amorphous SiO2 with 4.1 OH per nm², reaction O-SiHCl2* + H2O → O-SiHCl(OH)* + HCl (co-reactant's ligand exchange; following O-H* + SiHCl3 → O-SiHCl2* + HCl; the grafted Si is bonded to one O of the surface), 1.45 nm² cell by rev-vdW-DF2//r2SCAN+rVV10 (remark: not checked against measurements; one patch of a glass that a learned potential made) → adsorption energy before reaction (negative if bound) -0.52 eV, energy of the separated products relative to the separated reactants -0.25 eV, E_rxn at the most stable site found (separated products vs. separated reactants) -0.26 eV, reaction energy from separated reactants to adsorbed products, before desorption -0.60 eV, desorption energy of the gaseous product 0.35 eV
Si(111) with a full layer of H, one on each top Si atom, etch step (*Si)3SiH + NH3(g) → (*Si)2SiH(NH2) + *SiH (NH3 breaking the Si-Si back bond), 1.15 nm² cell by rev-vdW-DF2//r2SCAN+rVV10 (remark: not checked against measurements) → adsorption energy before reaction (negative if bound) -0.11 eV, reaction energy from the separated reactants to the product 0.65 eV, ΔE (separated reactants → product, best site) 0.55 eV